Simulation summary

Within r²SCAN, ZnAu₂Ag (Cmmm) is found to have a mean imaginary part of the interband dielectric function from 800 to 2500 nm of 34.
Within r²SCAN, MoZr₆Sb₂ (P6̄2m) is found to have a mean imaginary part of the interband dielectric function from 800 to 2500 nm of 48.
Within r²SCAN, Ti5NbFe4 (P4/mmm) is found to have a mean imaginary part of the interband dielectric function from 800 to 2500 nm of 34.
GaPtRhTi (I4̄m2) was studied in r²SCAN, where its mean imaginary part of the interband dielectric function from 800 to 2500 nm equals 30.
VTiP (Pnma) was studied in r²SCAN, where its mean imaginary part of the interband dielectric function from 800 to 2500 nm equals 42.
Within r²SCAN, Ga₄ZnBa₃ (Pmmn) is found to have a mean imaginary part of the interband dielectric function from 800 to 2500 nm of 19.
Within r²SCAN, Ti₅C₄O (Immm) is found to have a mean imaginary part of the interband dielectric function from 800 to 2500 nm of 21.
Within r2SCAN+rVV10, CuAsS (R-3m) is found to have a mean imaginary part of the interband dielectric function from 800 to 2500 nm of 17.
Within r²SCAN, Mn₅TaTi₄ (P4/mmm) is found to have a mean imaginary part of the interband dielectric function from 800 to 2500 nm of 35.
Within r²SCAN, FeCr₃ (Cmmm) is found to have a mean imaginary part of the interband dielectric function from 800 to 2500 nm of 33.
Mo₂Hf₂C₃ (C2/m) was studied in r²SCAN, where its mean imaginary part of the interband dielectric function from 800 to 2500 nm equals 23.
Sr3Al2Si4 (C2/m) was studied in r²SCAN, where its mean imaginary part of the interband dielectric function from 800 to 2500 nm equals 21.
Within r²SCAN, GaTiRu₂ (P4/mmm) is found to have a mean imaginary part of the interband dielectric function from 800 to 2500 nm of 13.
In₁₇Sr₂ (R3̄m) was studied in r²SCAN, where its mean imaginary part of the interband dielectric function from 800 to 2500 nm equals 86.
Al₆Au₃La₂ (P6̄2m) was studied in r²SCAN, where its mean imaginary part of the interband dielectric function from 800 to 2500 nm equals 34.
Within r2SCAN+rVV10, Ba2PdAg3Sb4 (P-4m2) is found to have a mean imaginary part of the interband dielectric function from 800 to 2500 nm of 25.
NdAu2Ge2 (I4/mmm) was studied in r²SCAN, where its mean imaginary part of the interband dielectric function from 800 to 2500 nm equals 25.
Within r²SCAN, AgZr₂ScN (P4/mmm) is found to have a mean imaginary part of the interband dielectric function from 800 to 2500 nm of 19.
Within r²SCAN, ScPd3Sn (Cmcm) is found to have a mean imaginary part of the interband dielectric function from 800 to 2500 nm of 22.
Within r²SCAN, Cu₂Pt (I4₁/amd) is found to have a mean imaginary part of the interband dielectric function from 800 to 2500 nm of 48.
In₂ZnPd₅ (Pbam) was studied in r²SCAN, where its mean imaginary part of the interband dielectric function from 800 to 2500 nm equals 52.
Ga₁₂Ni₆Ba (R3̄m) was studied in r²SCAN, where its mean imaginary part of the interband dielectric function from 800 to 2500 nm equals 53.
Within r²SCAN, Ru₃NiAs₆P₂ (P2/m) is found to have a mean imaginary part of the interband dielectric function from 800 to 2500 nm of 10.
Within r²SCAN, Rh2CrAl (P4/mmm) is found to have a mean imaginary part of the interband dielectric function from 800 to 2500 nm of 40.
Within r²SCAN, Ti2TaZn3 (P4/mmm) is found to have a mean imaginary part of the interband dielectric function from 800 to 2500 nm of 25.
Bi₂NiLa (P4/nmm) was studied in r2SCAN+rVV10, where its mean imaginary part of the interband dielectric function from 800 to 2500 nm equals 29.
Within r²SCAN, AlLu₂Si₂ (Immm) is found to have a mean imaginary part of the interband dielectric function from 800 to 2500 nm of 17.
ZnIrZr₆ (R3̄) was studied in r²SCAN, where its mean imaginary part of the interband dielectric function from 800 to 2500 nm equals 53.
Within r²SCAN, Al₂PtSrGe (I4mm) is found to have a mean imaginary part of the interband dielectric function from 800 to 2500 nm of 14.
MnCaB₄ (Cmmm) was studied in r²SCAN, where its mean imaginary part of the interband dielectric function from 800 to 2500 nm equals 15.
RhNiCo₆ (P6̄m2) was studied in r²SCAN, where its mean imaginary part of the interband dielectric function from 800 to 2500 nm equals 39.
CuCeBaS₄ (P2₁/m) was studied in r²SCAN, where its mean imaginary part of the interband dielectric function from 800 to 2500 nm equals 11.